First-principles data

clean GaN(000-1) surface with gallium adatoms in a (2×2) arrangement, reaction AlCl3(g) → AlCl2* + Cl* (dissociative adsorption; AlCl2 goes to the N rest atom and Cl to the Ga adatom) at an adatom and the nearest rest atom (bare Ga and bare N), slab model with a 1.05 nm² lateral cell; r2SCAN+rVV10; transition-state interatomic distance of the Al–N bond made in the reaction: 1.79 Å; transition-state interatomic distance of the Cl–Ga bond made in the reaction: 2.16 Å; d(Al–Cl) at the TS (bond cleaved): 3.82 Å; lower bound on the TS imaginary frequency: 68 1/cm
monoclinic Ga2O3, Mg hopping between interstitial positions, path: the lowest for long-range travel along one line, charge +2; DFT (PBEsol) (remark: a rival form or path lies close; not checked against measurements); migration volume (positive if pressure raises the barrier): -2.4 Å³; dE_m/dε for in-plane biaxial strain, (001) plane (ε > 0 in tension): -9 meV/%; strain derivative of the migration barrier for uniaxial stress along [100] (tensile strain positive): -8 meV/%
slab model of the monoclinic HfO2 (-111) surface (P21/c, free-standing, 5 cation layers), 1 H2O(ads) per side per cell, cell area 44 Å²; r2SCAN+rVV10 (remark: this method missed its lab check); surface energy γ (mean of both faces, relative to the crystal and free H2O at 0 K): 0.87 J/m^2; reaction energy per H2O taken up by the bare film (negative if exothermic): -1.718 eV
zinc-blende InP (space group F-43m), Be on In's site, with the pure elements as reservoirs; rev-vdW-DF2 with HSE06 band edges (remark: not checked against measurements); midgap formation energy: 0.06 eV; energetically most favorable charge state, Fermi level halfway between VBM and CBM: -1 e
elementary step Ti(NH2)I3* + H* → Ti(NH2)I2* + HI* on N/Ti-terminated TiN(100); rev-vdW-DF2 (remark: this method missed its lab check; only an estimate, as no saddle converged; the top lies below the separated reactants or products); activation energy relative to the separately adsorbed reactants: 1.85 eV
α-cristobalite SiO2(101) with 4.9 single silanols per nm², band of the O-H stretch of OH bonded to Hf (the highest in wavenumber of 3 such; one mode per cell) at the reacting site before the step Hf-O-H* + HfCl4 → Hf-O-HfCl3* + HCl (earlier: HfCl4 binds at O-H and loses Cl as HCl, then H2O replaces the grafted group's Cl with OH, releasing HCl (three times)), 1.6 nm² cell; r2SCAN+rVV10 (remark: not checked against measurements); IR band intensity per simulation cell (electric field along the surface normal): 100 km/mol
cleavage of the Ge–H bond in the germanium cluster model GeH(GeH3)2–H by HF in aqueous solution, 6 additional explicit water molecules, 1 M etchant, direct pathway without adduct formation; LC-ωPBE-D3(BJ)/SMD//B3LYP-D4 (remark: this method missed its lab check); G(reactant complex) − G(separated reactants) at 25 °C: 27.6 kJ/mol; G(TS) − ΣG(isolated reactants) at 25 °C for Ge–F formation and Ge–H scission with H transfer: 141.2 kJ/mol; ΔG(separated reactants → product complex) at 25 °C: 32.8 kJ/mol
one selenium atom on free-standing single-layer hexagonal BN containing a single nitrogen vacancy, the relaxed defect's two sides differ, and one is called the upper; r2SCAN+rVV10 (remark: only between two bound sites, not for getting free; leaving the opening costs more); zero-point correction to the barrier to pass through the sheet from where it lands (from above): 0.01 eV
Ir deposition on an Ir(211) substrate by thermal ALD with sequential exposures to Ir(C5H7O2)(CO)2 and NH3, doses: 10 Pa for 2 s then 100 Pa for 10 s, with 5 s purges, acac: acetylacetonate; a mean-field microkinetic model on optB88-vdW//rev-vdW-DF2 (worse than guessing on published processes) (remark: this model missed its lab check; every site acts as a step edge in the model; the precursor already loosens a ligand as it lands; the model has no sink for the precursor's carbon, so any that stays limits growth; no growth of Ir, with solid C favoured; that may be false, as this functional puts deposition too far uphill); net growth per cycle (GPC) of Ir at 100 °C: 0.00 atoms/nm²
amorphous 4:2:3 indium-gallium-zinc oxide, O atom (bonded to 2 In and 2 Zn; 3.25 Å from the defect) at interstitial H (charge +1; as a hydroxyl; nearest metals Zn at 2.4 Å, In at 2.5 Å, Zn at 2.5 Å, In at 2.6 Å and In at 2.6 Å); LAK on r2SCAN geometries (remark: such values missed their lab check; a learned potential made the glass); nuclear quadrupole coupling constant C_Q of ¹⁷O: 2.56 MHz
reaction Al(C2H5)3* + TiCpCl3* → Al(C2H5)3Cl* + TiCpCl2* on Al-terminated γ-TiAl(110); harmonic transition-state theory on r2SCAN+rVV10//rev-vdW-DF2 (remark: the same calculation in rev-vdW-DF2 missed its lab check on barriers; the energy of spin polarization is rev-vdW-DF2's; may be too high, as its change with spin is borrowed; only an estimate, as no saddle converged; the slab's lower magnetic state isn't used); 200 °C forward rate constant per site at unit coverages, log10(k/s⁻¹): 6.3; 300 °C forward rate constant per site at unit coverages, log10(k/s⁻¹): 7.0; 400 °C forward rate constant per site at unit coverages, log10(k/s⁻¹): 7.6; log10 of the reverse rate coefficient in s⁻¹ per surface site at 300 °C, for unit coverages of the reacting species: 0.3
an extra Ca atom in amorphous SiOₓ with x = 1.5, Fermi level at mid-gap; r2SCAN+rVV10 on r2SCAN geometries (remark: not checked against measurements; the glass is a bond-switching model; charge or spin leaves the guest in some cells); preferred charge state: 1 e